DFT results

Formula & Case & Method & Remark & F-Ga ICOHP (avg.), added F attached to 1 Ga [eV] & Mean fluorine–gallium bond order (ICOBI) for added fluorine bound to 1 Ga \\
\hline
GaN(10$\bar{1}$0), starting from the clean surface, with 2.0 N per nm² each exchanged for 3 F & simulation cell with a 0.99 nm² cross-section parallel to the surface & r²SCAN+rVV10 & from a provisional projection & -7.41 & 0.71 \\